{"formula": "BiIn2Ag9", "sg": "P2/m", "xc": "r2SCAN meta-GGA", "D(E) averaged from about 0.4 eV below to about 0.4 eV above EF [states/eV per atom]": 0.272}